DFT results

formula	symmetry	case	method	remark	result
Na2TiO3	C2/c	holes	HSE06+SOC	-	highest power factor normalised by the relaxation time at 300 K 14 ×10¹⁰ W/(m K² s); highest power factor normalised by the relaxation time at 600 K 27 ×10¹⁰ W/(m K² s); highest power factor normalised by the relaxation time at 900 K 31 ×10¹⁰ W/(m K² s)
CsLaS₂ (cesium lanthanum sulfide)	R3̄m, #166	mobile electrons	r²SCAN+SOC	-	highest power factor normalised by the relaxation time at 300 K 11 ×10¹⁰ W/(m K² s); highest power factor normalised by the relaxation time at 600 K 31 ×10¹⁰ W/(m K² s); highest power factor normalised by the relaxation time at 900 K 53 ×10¹⁰ W/(m K² s)
PdCu3N	Pm-3m	electrons	r²SCAN+SOC	The undoped crystal's own electrons and holes change the coefficient by 10 μV/K or more up to 10²⁰ per cm³ at 300 K, up to 10²¹ at 600 K and up to 10²¹ at 900 K, and the second set's often at heavier doping and lower temperature too. Those values, of which some even have their sign reversed, hang on the overlap, and on giving electrons and holes the same relaxation time. r2SCAN can close a real gap. HSE06 gives these bands no gap	highest power factor normalised by the relaxation time at 300 K 25 ×10¹⁰ W/(m K² s); highest power factor normalised by the relaxation time at 600 K 52 ×10¹⁰ W/(m K² s); highest power factor normalised by the relaxation time at 900 K 62 ×10¹⁰ W/(m K² s)
TlPbI3	Cmcm	holes	r²SCAN+SOC	-	highest power factor normalised by the relaxation time at 300 K 8.7 ×10¹⁰ W/(m K² s); highest power factor normalised by the relaxation time at 600 K 16 ×10¹⁰ W/(m K² s); highest power factor normalised by the relaxation time at 900 K 20 ×10¹⁰ W/(m K² s)
CuMo2SbO8	C2/c	electrons	HSE06+SOC	-	highest power factor normalised by the relaxation time at 300 K 10 ×10¹⁰ W/(m K² s); highest power factor normalised by the relaxation time at 600 K 19 ×10¹⁰ W/(m K² s); highest power factor normalised by the relaxation time at 900 K 22 ×10¹⁰ W/(m K² s)
Ca₂In₂O₅ (calcium indium oxide)	Ima2, #46	mobile electrons	HSE06+SOC	-	highest power factor normalised by the relaxation time at 300 K 2.5 ×10¹⁰ W/(m K² s); highest power factor normalised by the relaxation time at 600 K 6.8 ×10¹⁰ W/(m K² s); highest power factor normalised by the relaxation time at 900 K 12 ×10¹⁰ W/(m K² s)
wakefieldite (YVO₄)	-	mobile holes (h⁺)	HSE06+SOC	-	highest power factor normalised by the relaxation time at 300 K 13 ×10¹⁰ W/(m K² s); highest power factor normalised by the relaxation time at 600 K 37 ×10¹⁰ W/(m K² s); highest power factor normalised by the relaxation time at 900 K 53 ×10¹⁰ W/(m K² s)
Mg₆SeS₅	C2/m, #12	mobile holes (h⁺)	HSE06+SOC	-	highest power factor normalised by the relaxation time at 300 K 17 ×10¹⁰ W/(m K² s); highest power factor normalised by the relaxation time at 600 K 47 ×10¹⁰ W/(m K² s); highest power factor normalised by the relaxation time at 900 K 69 ×10¹⁰ W/(m K² s)
monoclinic NaSbS₂	C2/c, #15	mobile holes (h⁺)	HSE06+SOC	-	highest power factor normalised by the relaxation time at 300 K 2.8 ×10¹⁰ W/(m K² s); highest power factor normalised by the relaxation time at 600 K 11 ×10¹⁰ W/(m K² s); highest power factor normalised by the relaxation time at 900 K 21 ×10¹⁰ W/(m K² s)
GaGeO₃	P3̄1m, #162	mobile holes (h⁺)	r²SCAN+SOC	-	highest power factor normalised by the relaxation time at 300 K 18 ×10¹⁰ W/(m K² s); highest power factor normalised by the relaxation time at 600 K 48 ×10¹⁰ W/(m K² s); highest power factor normalised by the relaxation time at 900 K 69 ×10¹⁰ W/(m K² s)
Pd2OF2	I41/amd	electrons	r²SCAN+SOC	The undoped crystal's own electrons and holes change the coefficient by 10 μV/K or more up to 10¹⁸ per cm³ at 900 K, and the second set's often at heavier doping and lower temperature too. Those values hang on the gap, and on giving electrons and holes the same relaxation time. r2SCAN usually makes a gap too narrow. HSE06 gives these bands a gap of 2.87 eV	highest power factor normalised by the relaxation time at 300 K 15 ×10¹⁰ W/(m K² s); highest power factor normalised by the relaxation time at 600 K 31 ×10¹⁰ W/(m K² s); highest power factor normalised by the relaxation time at 900 K 40 ×10¹⁰ W/(m K² s)
La₂CuS₄ (lanthanum copper sulfide)	P2₁/c, #14	mobile electrons	HSE06+SOC	-	highest power factor normalised by the relaxation time at 300 K 11 ×10¹⁰ W/(m K² s); highest power factor normalised by the relaxation time at 600 K 17 ×10¹⁰ W/(m K² s); highest power factor normalised by the relaxation time at 900 K 20 ×10¹⁰ W/(m K² s)
Cu₃NbTe₃Se	R3m, #160	mobile holes (h⁺)	HSE06+SOC	-	maximum PF/τ at 300 K with a Seebeck coefficient of at least 100 μV/K in magnitude 2.5 ×10¹⁰ W/(m K² s); maximum PF/τ at 600 K with a Seebeck coefficient of at least 100 μV/K in magnitude 9.3 ×10¹⁰ W/(m K² s)
CaMg₂(SO₄)₃	P6₃/m, #176	mobile holes (h⁺)	r²SCAN+SOC	The holes are so heavy that they may hop rather than move in bands, which the calculation assumes	highest power factor normalised by the relaxation time at 300 K 5.2 ×10¹⁰ W/(m K² s); highest power factor normalised by the relaxation time at 600 K 5.5 ×10¹⁰ W/(m K² s); highest power factor normalised by the relaxation time at 900 K 5.4 ×10¹⁰ W/(m K² s)
InAlS3	Cmc21	electrons	r²SCAN+SOC	-	highest power factor normalised by the relaxation time at 300 K 8.4 ×10¹⁰ W/(m K² s); highest power factor normalised by the relaxation time at 600 K 25 ×10¹⁰ W/(m K² s); highest power factor normalised by the relaxation time at 900 K 39 ×10¹⁰ W/(m K² s)
CdBeSe₂ (cadmium beryllium selenide)	I4̄2d, #122	mobile electrons	r²SCAN+SOC	-	highest power factor normalised by the relaxation time at 300 K 1.7 ×10¹⁰ W/(m K² s); highest power factor normalised by the relaxation time at 600 K 4.7 ×10¹⁰ W/(m K² s); highest power factor normalised by the relaxation time at 900 K 8.3 ×10¹⁰ W/(m K² s)